DFT results

LAK + a Boltzmann-Landauer line model run on polycrystalline gold line, fcc, with a 1 nm non-conducting liner, trench twice as deep as wide, 295 K, diffuse walls, no grain boundaries (remark: not checked against measurements; some of the line model's inputs missed their lab checks; the functionals differ widely on the bulk resistivity) finished: resistance per length (12 nm wide trench) = 471 Ω/μm
rev-vdW-DF2 run on SiCl2CH3/HfSi(210) adsorption system (Si-terminated surface, crystal axes chosen so that b < c < a) (remark: this method missed its lab check) finished: formation energy (against CH4(g), SiH4(g), HCl(g) and H2(g)) = -3.20 eV
transition-state theory on HSE06-D3(BJ)//r2SCAN+rVV10 run on amorphous SiO2 with 4.1 OH per nm², reaction [CH3O3S]* + HfCp(NMe2)3 → NMe2* + [CH3O3S]Hf(C5H5)(NMe2)2 (HfCp(NMe2)3 = (cyclopentadienyl)tris(dimethylamido)hafnium) at a full inhibitor layer of methanesulfonic acid (bound by MeSO3H + OH* → CH3SO3* + H2O; 3.4 per nm²), less one molecule per cell,, 1.45 nm² cell, gas at 10 Pa (remark: not checked against measurements; one patch of a glass that a learned potential made; the slab has a lower form; with estimated vibrations) finished: log10 of the net rate per site in s⁻¹, ignoring competing reactions (150 °C) = -8.3, log10 of the net rate per site in s⁻¹, ignoring competing reactions (250 °C) = -8.0, log10 of the net rate per site in s⁻¹, ignoring competing reactions (350 °C) = -7.8
r2SCAN-D4//ωB97X-D3(BJ) run on the gas-phase dissociative ionization e⁻ + BBr2 → BBr⁺ + Br + 2 e⁻ (remark: not checked against measurements) finished: thermochemical threshold energy at 0 K = 12.53 eV
hybrid DFT (HSE06) run on anatase titanium dioxide, Ba dopant on a Ti site finished: distance from the Ba atom to its nearest neighbour, O (charge 0) = 2.35 Å, displacement of the Ba atom from the lattice site (charge 0) = 0.98 Å, distance from the Ba atom to its nearest neighbour, O (charge -2) = 2.31 Å, displacement of the Ba atom from the lattice site (charge -2) = 0.58 Å
rev-vdW-DF2//r2SCAN+rVV10 run on bare Si0.75Ge0.25(001)-2×1 surface, epitaxially strained to silicon (−1.0%), reaction PH3(g) → PH2* + H* (dissociative adsorption) at the two atoms of one dimer (bare Ge and bare Ge), 2.36 nm² slab cell (remark: r2SCAN+rVV10 missed its lab check on barriers; one random arrangement of the alloy; the adsorbed state is at another site) finished: activation barrier (from the adsorbed state) = 1.13 eV
DFT (r2SCAN) run on trigonal Ta2C (tantalum hemicarbide) (space group P-3m1), H at an interstitial site, energetically preferred site, H with 4 neighboring Ta finished: vibrational energy ħω of H in the fixed host (lowest of three modes) = 158 meV, vibrational energy ħω of H in the fixed host (middle of three modes) = 158 meV, vibrational energy ħω of H in the fixed host (highest of three modes) = 206 meV
RPBE-D3//r2SCAN+rVV10 run on Si(OEt)4 adsorbed on bare bixbyite Y2O3(111), coverage 0.52 × 10¹⁴ cm⁻², molecular state (remark: not checked against measurements) finished: adsorption energy (negative if bound) = -2.39 eV
HSE06 on r2SCAN geometries run on amorphous gallium-zinc oxide (5:1 Ga:Zn), O atom (neighbours Ga at 1.90 Å (which has 4 O), Ga at 1.92 Å (4 O), Zn at 2.01 Å (4 O); 2.64 Å from the defect) at an O vacancy (charge +1; the missing O was bonded to 3 Ga; nearest metals Ga at 1.7 Å, Ga at 1.7 Å, Ga at 1.9 Å, Ga at 3.2 Å and Zn at 3.3 Å) (remark: not checked against measurements; a learned potential made the glass; this form is never the stable one in HSE06) finished: isotropic ¹⁷O hyperfine coupling = -187 MHz, principal ¹⁷O hyperfine value (smallest in size) = -170 MHz, principal ¹⁷O hyperfine value (middle in size) = -171 MHz, principal ¹⁷O hyperfine value (largest in size) = -219 MHz
LAK + Boltzmann transport with a constant mean free path run on tetragonal La2Ni2In (space group P4/mbm), relaxed using the r2SCAN functional (remark: the same calculation in r2SCAN missed its lab check; the mean Hall coefficient's sign depends on the scattering that is assumed) finished: apparent carrier density from the size of the mean Hall coefficient at 295 K = 2.78 ×10²² cm⁻³, Hall mobility at 295 K per nm of mean free path = 1.40 cm²/(V s)
r2SCAN on r2SCAN+rVV10 geometries run on uncovered (110) face of molybdenum, Si atom (bonded to 3 H, and to 3 Mo of the surface) of intact adsorbed Si2H6, surface coverage 0.89 nm⁻² (remark: partly dissociated, with a bond stretched by over 18%; at best metastable, as a reacted form is lower) finished: Bader charge of Si (ground state) = 1.27 e, Bader charge of Si (with the core hole, counting its charge) = 0.27 e, adsorbate's gain of Bader electrons with the core hole (which overstates the charge transfer) = 1.06
LAK on r2SCAN geometries run on amorphous InGaZnO4 (cooled at 270 K/ps), O atom (bonded to 1 In and 2 Ga at 1.82 to 2.04 Å), defect-free, quenched sample 8 (remark: such values missed their lab check; a learned potential made the glass) finished: quadrupole coupling C_Q of ¹⁷O = 4.37 MHz
DD-RSH-CAM run on cubic ordered In0.75Al0.25As (space group P-43m), Ni dopant on an Al site, alloy with an ordered atomic arrangement (remark: spin-orbit coupling matters here, and is left out; less sure for a partly filled d or f shell; this method missed its lab check) finished: transition level above valence band (0/-1) = 0.01 eV, transition level below conduction band (0/-1) = 1.15 eV
DFT (r2SCAN) run on amorphous In-Zn oxide (In:Zn = 5:1), O atom (bonded to 3 In and 1 Zn; 3.66 Å from the defect) at interstitial H (charge +1; as a hydroxyl; nearest metals In at 2.5 Å, In at 2.6 Å, In at 2.7 Å, In at 2.9 Å and In at 3.0 Å) (remark: not checked against measurements; a learned potential made the glass; without the cell's charged background, about 0.2 eV higher per unit of positive charge; with the core hole its sign may differ) finished: initial-state O 1s binding-energy shift (relative to its element's mean in the defect-free film) = -0.07 eV, initial-state O 1s binding-energy shift (relative to the same atom without the defect) = -0.09 eV
PBE0-D3(BJ)//ωB97X-D3(BJ) run on gas-phase dissociative ionization e⁻ + GaF3(SMe2) → GaF3⁺ + Me2S + 2 e⁻ (remark: not checked against measurements) finished: thermochemical threshold energy at 0 K = 15.02 eV
DFT (r2SCAN) run on diamond cubic silicon (space group Fd-3m), complex of H at an interstitial site and Pt at a substitutional site, spin state with total moment 0 μB for defect charge +1 and 1 μB for defect charge 0 finished: mass-weighted displacement ΔQ between the charge states (+1/0) = 2.94 amu^½ Å, largest displacement of an atom between the charge states (+1/0) = 0.49 Å